Simulation summary

RhPtAl (space group #62) / DFT (r2SCAN) / electrons per atom (filled shells, Rh 4d): 8.4 / band centre from the Fermi level (filled shells, Rh 4d): -2.55 eV / electrons per atom (filled shells, Pt 5d): 9.0 / band centre from the Fermi level (filled shells, Pt 5d): -3.86 eV / electrons per atom (filled shells, Al 3p): 2.1 / band centre from the Fermi level (filled shells, Al 3p): -4.40 eV
ordered Mg<sub>0.5</sub>Zn<sub>0.5</sub> (space group #62) / DFT (r2SCAN) / electrons per atom (filled shells, Zn 3d): 10 / band centre from the Fermi level (filled shells, Zn 3d): -7.71 eV
RbBa<sub>2</sub>Os<sub>3</sub>O<sub>12</sub> (space group #166) / DFT (r2SCAN) / electrons per atom (filled shells, Rb 4p): 5.9 / band centre from the Fermi level (filled shells, Rb 4p): -10.29 eV / electrons per atom (filled shells, Ba 5p): 5.9 / band centre from the Fermi level (filled shells, Ba 5p): -12.70 eV / electrons per atom (filled shells, Os 5d): 5.0 / band centre from the Fermi level (filled shells, Os 5d): -5.75 eV
Na4PbGe2Se6 (space group C2) / r2SCAN+rVV10 / electrons per atom (filled shells, Pb 6s): 2.0 / band centre from the valence band top (filled shells, Pb 6s): -6.98 eV / electrons per atom (filled shells, Pb 6p): 1.6 / electrons per atom (filled shells, Ge 4s): 1.3 / band centre from the valence band top (filled shells, Ge 4s): -9.34 eV / electrons per atom (filled shells, Ge 4p): 2.4
double perovskite barium dysprosium niobate / DFT (r2SCAN) / electrons per atom (filled shells, Ba 5p): 5.9 / band centre from the valence band top (filled shells, Ba 5p): -10.82 eV / electrons per atom (filled shells, Dy 5d): 1.4 / band centre from the valence band top (filled shells, Dy 5d): -2.39 eV / electrons per atom (filled shells, Nb 4d): 2.6 / band centre from the valence band top (filled shells, Nb 4d): -3.21 eV
AgIn<sub>2</sub>Sn (space group #164) / DFT (r2SCAN) / electrons per atom (filled shells, Ag 4d): 9.7 / band centre from the Fermi level (filled shells, Ag 4d): -5.53 eV / electrons per atom (filled shells, In 5s): 1.3 / band centre from the Fermi level (filled shells, In 5s): -5.08 eV / electrons per atom (filled shells, In 5p): 1.8 / band centre from the Fermi level (filled shells, In 5p): -3.22 eV
La<sub>3</sub>ZnO<sub>6</sub> (space group #36) / DFT (r2SCAN) / electrons per atom (filled shells, O 2p): 4.8 / band centre from the Fermi level (filled shells, O 2p): -1.43 eV
PbGeTe2 (space group R-3m) / r2SCAN+rVV10 / electrons per atom (filled shells, Pb 6s): 1.9 / band centre from the valence band top (filled shells, Pb 6s): -7.90 eV / electrons per atom (filled shells, Pb 6p): 1.9 / electrons per atom (filled shells, Ge 4s): 1.9 / band centre from the valence band top (filled shells, Ge 4s): -7.23 eV / electrons per atom (filled shells, Ge 4p): 2.1